Crystal; Symmetry; Case; Functional; Remark; Result
FePt2Ni; P4/mmm; -2.25% [001] uniaxial strain, lateral dimensions fixed; PBEsol; -; min. optical phonon freq. at Γ (imag. as negative) 113.1 cm^-1
Ti3NbIn2; P4/mmm; 10 GPa; HISS+SOC; -; min. optical phonon freq. at Γ (imag. as negative) 106.6 cm^-1
InAlAsSb; P3m1; -; PBEsol; -; "min. optical phonon freq. at Γ (imag. as negative) 41.41 cm^-1; directionally averaged lattice thermal conductivity κL at 300 K 15.88 W m⁻¹ K⁻¹; phonon thermal conductivity perpendicular to the c-axis at 300 K 16.93 W m⁻¹ K⁻¹; lattice thermal conductivity κL along c at 300 K 13.78 W m⁻¹ K⁻¹; mean phonon thermal conductivity κph at 300 K, excluding phonon-isotope scattering 15.98 W m⁻¹ K⁻¹"
hexagonal ZrO; -; -0.8% uniaxial deformation along [1-100]; r2SCAN; -; min. optical phonon freq. at Γ (imag. as negative) 190.3 cm^-1
TaZrS3Te; P3m1; lattice parameters set to TaMoS3Te values; rVV10; -; min. optical phonon freq. at Γ (imag. as negative) 23.19 cm^-1
CoNi3Pt2; P3m1; -; EAM (force field); -; min. optical phonon freq. at Γ (imag. as negative) 51.10 cm^-1
La3Al4Ge2; P-62m; -; SevenNet-l3i5 (machine-learned potential); -; min. optical phonon freq. at Γ (imag. as negative) 65.57 cm^-1
SrOBr; C2/m; 1.5 GPa; r2SCAN+D3(BJ); -; min. optical phonon freq. at Γ (imag. as negative) 71.66 cm^-1
anti-CdI2-type Ti2O; -; sheared by +4.5% between the [11-20] and [1-100] axes; HSE06; -; min. optical phonon freq. at Γ (imag. as negative) 174.0 cm^-1
zinc-blende BeTe; -; sheared by +1.12% between the [110] and [001] axes; PBEsol; -; "min. optical phonon freq. at Γ (imag. as negative) 468.6 cm^-1; directionally averaged lattice thermal conductivity κL at 300 K 84.90 W m⁻¹ K⁻¹; mean phonon thermal conductivity κph at 300 K, excluding phonon-isotope scattering 174.0 W m⁻¹ K⁻¹"
V7Cr; I4/mmm; +3% isotropic strain within the (001) plane; r2SCAN; -; min. optical phonon freq. at Γ (imag. as negative) 143.1 cm^-1
brannerite-type MnV2O6; C2/m; -; PBEsol; -; min. optical phonon freq. at Γ (imag. as negative) 102.9 cm^-1
Sn2GaSbS5; R3m; -; r2SCAN+rVV10; doubtful: it relaxed to a cell whose proportions differ from the given one's by over 8%; min. optical phonon freq. at Γ (imag. as negative) 18.66 cm^-1
Ba2FeLi; R3m; -; PET-OMat-S (machine-learned potential); not the ground state; min. optical phonon freq. at Γ (imag. as negative) 44.87 cm^-1
CuNiGe3O8; Cm; -; PBEsol; -; min. optical phonon freq. at Γ (imag. as negative) 149.2 cm^-1
Y2NiMg; P4/mmm; -; MACE-MPA-0 (machine-learned potential); -; min. optical phonon freq. at Γ (imag. as negative) 79.64 cm^-1
SnGeS4; Cmmm; -; HSEsol; -; min. optical phonon freq. at Γ (imag. as negative) -92.17 cm^-1
Ag2O3; Fdd2; -3% (100) biaxial strain, out-of-plane dimension fixed; r2SCAN; -; min. optical phonon freq. at Γ (imag. as negative) 108.7 cm^-1
SO2; P1; 2 GPa; PET-MAD-S 1.6+D3(BJ) (machine-learned potential); -; min. optical phonon freq. at Γ (imag. as negative) 75.75 cm^-1
BaGaInS4; P4/nbm; -; PBEsol; -; "min. optical phonon freq. at Γ (imag. as negative) 41.26 cm^-1; average high-frequency dielectric constant 5.552; long-wavelength refractive index n∞ averaged over polarisation directions 2.356; birefringence Δn (ne − no) 0.273"
Y3Ru2Au; P4/mmm; +3% [100] uniaxial strain, lateral dimensions fixed; PET-OMAD-S (machine-learned potential); -; min. optical phonon freq. at Γ (imag. as negative) 53.98 cm^-1
SrRu2O6; P-31m; +2.25% shear strain between [1-100] and [0001]; optB88-vdW; doubtful: the differences between the cells may be largely numerical noise or rounding; min. optical phonon freq. at Γ (imag. as negative) 94.53 cm^-1
CsRbCd2P2; P-3m1; -; PBEsol; -; "min. optical phonon freq. at Γ (imag. as negative) 43.22 cm^-1; directionally averaged lattice thermal conductivity κL at 300 K 1.482 W m⁻¹ K⁻¹; phonon thermal conductivity perpendicular to the c-axis at 300 K 1.889 W m⁻¹ K⁻¹; lattice thermal conductivity κL along c at 300 K 0.667 W m⁻¹ K⁻¹; mean phonon thermal conductivity κph at 300 K, excluding phonon-isotope scattering 1.495 W m⁻¹ K⁻¹"
NaSnCl3; Cmc21; -; rVV10; -; min. optical phonon freq. at Γ (imag. as negative) 33.36 cm^-1